Computed values

coincidence interface of Mo(001) with TiN(001), 8:9 surface unit cells, twist angle 45°, in-plane strain in TiN of -0.7% and -0.7% by r2SCAN+rVV10 (remark: the same calculation in r2SCAN missed its lab check; an idealized interface; a lower structure may exist) => work of adhesion 2.85 J/m2, work of separation, with each side retaining its own interfacial atoms 2.99 J/m2
substitutional Zn at a top-layer Al site of the Al/Sc-terminated Al3Sc(111) surface by BEEF-vdW on rescaled rev-vdW-DF2 geometries (remark: the same calculation in rev-vdW-DF2 missed its lab check on pure metals) => Zn-for-Al substitution energy vs. solid zinc and aluminum 0.25 eV, E_seg (vs. equivalent site 4.9 Å deep, negative when this site is preferred) 0.08 eV
threefold-coordinated Si atom bonded to two Si and one O, close to the interface of ZrO2/SiO2 on Si(001), interface 1 (SiO2 on the upper Si(001) face), 0.6 Å into the Si by hybrid DFT (HSE06) (remark: one site in one model; this method missed its lab check) => Fermi contact coupling of 29Si at the atom carrying the most spin, charge state 0 -463.0 MHz
hydroxylated monoclinic HfO2(-111), with 2.3 terminal OH and 2.3 bridging OH per nm², band of the bend of OH bonded to two Hf (the 2nd highest in wavenumber of 4 such; one mode per cell) at the reacting site after the step O-H* + WF6 → O-WF5* + HF, 1.3 nm² cell by rev-vdW-DF2 (remark: such values missed their lab check in r2SCAN+rVV10; the product may have lower forms) => harmonic normal-mode frequency 889 1/cm
one Cu atom adsorbed on the Ru(0001) slab with an applied equibiaxial tensile strain of 3% by transition-state theory on RPBE with r2SCAN+rVV10's prefactor (remark: not checked against measurements; only a scale, as the barrier is under 3 kT) => surface-diffusion hop rate per path, lowest-barrier direction, 250 °C 1.7e+11 s⁻¹, surface-diffusion hop rate per path, lowest-barrier direction, 400 °C 3.1e+11 s⁻¹
bare (010) surface of β-Ga2O3, reaction Ga* + SiCl4(g) → [1 Si in Ga's place, with 1 Cl adsorbed]* + GaCl3(g) at a top Ga atom (originally bonded to 3 O), surface unit cell of 1.37 nm² by ωB97M-V//r2SCAN+rVV10 (remark: not checked against measurements; the surface is metastable, as it has a lower form) => reaction energy of the conversion -3.28 eV
Li2AuGa (F-43m) by hybrid DFT (HSE06) (remark: not checked against measurements) => areal ballistic conductance for transport normal to the (001) plane 0.855 ×10¹⁵ S/m², areal ballistic conductance for transport normal to the (110) plane 0.830 ×10¹⁵ S/m², areal ballistic conductance for transport normal to the (111) plane 0.847 ×10¹⁵ S/m², ballistic conductance per area, mean over all planes 0.843 ×10¹⁵ S/m²
gaseous Al(NHSiH2NHSiH2CH3)(CH3)2 by ωB97X-D3(BJ) => total dipole moment 2.13 D
α-quartz SiO2 (P3221), interstitial H next to interstitial O, charge -1, atom: Si with 5 O at 1.67 to 1.75 Å, 1.4 Å from the defect by DFT (r2SCAN) => QTAIM atomic charge of Si in the ground state 3.25 e, shift in the QTAIM atomic charge of Si from its value in the defect-free crystal 0.02 e
amorphous In-Zn-O with In:Zn = 2:1, In atom (bonded to 6 O; 2.68 Å from the defect) at interstitial H (charge +1; as a hydroxyl; nearest metals Zn at 2.4 Å, In at 2.7 Å, In at 2.7 Å, Zn at 2.8 Å and In at 2.9 Å) by LAK on r2SCAN geometries (remark: such values missed their lab check, which had only other elements; a learned potential made the glass; includes a lasting rearrangement of the glass) => QCC C_Q for In-115 141 MHz
dissociation of adsorbed CH2CCH2 into adsorbed CH2CCH and an adsorbed H atom on Si-terminated MnP-type RhSi(011) (axes b < a < c) by harmonic transition-state theory on optB88-vdW//rev-vdW-DF2 (remark: the same calculation in rev-vdW-DF2 missed its lab check on barriers) => log10(k_1/s⁻¹), forward step, T = 200 °C 2.0, log10(k_1/s⁻¹), forward step, T = 300 °C 4.0, log10(k_1/s⁻¹), forward step, T = 400 °C 5.4, log10 of the site-normalized backward rate constant in s⁻¹ at unit coverages, 300 °C 6.8, log10 of the fraction of gas-phase collisions with the surface that lead to reaction at 300 °C 0.0
single palladium adatom on an unsupported perfect monolayer of h-BN, as adsorbed by r2SCAN+rVV10 (remark: this method missed its lab check) => normal distance to the central plane of the 2D layer 2.10 Å